Calculated properties

With DFT (PBEsol), we obtain for Cd3SeTe2 (Imm2, orthorhombic) (at 8 GPa) a volume per atom of 28 A^3/atom.

With DFT (PBEsol), we obtain for Bi2PbSnO6 (R-3) a mass density of 8.589 g/cm3, a mean nearest-neighbour distance of 2.174 Å, a cell parameter a of 6.242 Å, a c lattice constant of 14.44 Å and an avg. NN distance at the Bi site (6 neighbors) of 2.392 Å.

With DFT (PBE), we obtain for Li (Im-3m, cubic) (started as I-43d) (remark: doubtful: it includes the strain energy of another functional's geometry) an E − E_bcc of 0.18 meV per atom.

Calculations on ScAlO3 perovskite with MACE-MPA-0 (machine-learned potential) yield an energy per atom referenced to the R3 structure of -66.48 meV per atom.

With DFT (PBE), we obtain for KCuIn (F-43m, cubic) a theoretical E_g of 0.0 eV.

Calculations on K3TaNb2O9 (P4mm, tetragonal) (+4.5% shear strain between [110] and [001]) with PET-OMat-S (machine-learned potential) yield a stress in shear of 3.304 GPa.

Calculations on ordered Sc2Se0.75Te0.25 (P3m1, trigonal) with DFT-LDA yield a formation energy per atom of -1.0 eV/atom.

With SCAN, we obtain for a two-dimensional structure of ordered Mg0.5Hg0.5Cl2 an electron affinity of 5.1 eV.

With DFT (PBEsol), we obtain for MgZn2Te3 (P3m1, trigonal) (+1.6% biaxial strain in the (11-20) plane) a strain energy E_s of 3.614 meV per atom and a mean biaxial stress (tension positive) of 1.265 GPa.

Calculations on MoNb2CN2 (P3m1) with DFT (PBEsol) yield a formation energy per atom of -0.7 eV/atom.

With r2SCAN meta-GGA, we obtain for InBSb2 (R3m, rhombohedral) (at 1.5 GPa) a volume change of -2.582 %.

With DFT (PBEsol), we obtain for Al3Co4 (R-3m) (on the lattice of Fe3Co4) a density of electronic states g(E) within roughly 0.2 eV on either side of the Fermi level of 0.873 states/eV per atom, a DOS spin polarization near E_F of 2.38 % and a highest spin moment of any atom of 0.595 μ_B.

Calculations on Mg6SeTe5 (Cmmm, orthorhombic) (+1.6% biaxial strain in the (001) plane) with r2SCAN meta-GGA yield a cell parameter a of 5.966 Å, a cell parameter along the b axis of 17.93 Å, a c lattice constant of 5.819 Å, a mass density of 4.604 g/cm3, a mean nearest-neighbour distance of 2.861 Å and a minimum distance from Te to its nearest neighbors of 2.909 Å.

Calculations on B2 TiCo with PW91 yield a net spin moment of 0.4 μB/atom.

Calculations on TlInS2 (I4/mcm) (on the lattice of TlInSe2) with r2SCAN meta-GGA (remark: without LO-TO splitting) yield an ω_max(Γ) of 322 cm⁻¹.

Calculations on ordered Ge0.25Si0.75O2 (C2/m, monoclinic) (-0.5% biaxial strain in the (100) plane) with HSE06@PBE yield a theoretical smallest direct gap of 6.021 eV.

With WC, we obtain for a two-dimensional structure of SnO an electron effective mass of 0.43 m0.

Calculations on W2Si (I4/mcm, tetragonal) with DFT (PBEsol) yield a density of electronic states g(E) within roughly 0.2 eV on either side of the Fermi level of 0.563 states/eV per atom.

Calculations on YTiAl2O6 (I-42m, tetragonal) with DFT (PBE) yield a highest spin moment of any atom of 0.869 μ_B.

Calculations on Ni2H (R-3m, rhombohedral) (+0.5% uniaxial strain along [0001]) with DFT (PBE) yield an avg. transverse strain ε_T of -0.148 %.

Calculations on MgCu2TiTe4 (I-4) with PET-MAD-S 1.6 (machine-learned potential) yield a formation energy per atom of -0.5 eV/atom.

Calculations on ordered GaTe0.25Se0.75 (P3m1, trigonal) (at 4 GPa) with PBE+D3(BJ) yield an electron effective mass of 0.29 m0.

Calculations on Cd2SSe (P3m1) (-2.4% biaxial strain in the (0001) plane) with DFT-LDA yield a theoretical smallest direct gap of 0.340 eV.

Calculations on Al4PAsSb2 (Cm, monoclinic) (+2% biaxial strain in the (100) plane, other dimensions held) with MACE-MPA-0+D3(BJ) (machine-learned potential) yield a lowest ω_opt(Γ) (< 0 if imaginary) of 64.47 cm⁻¹.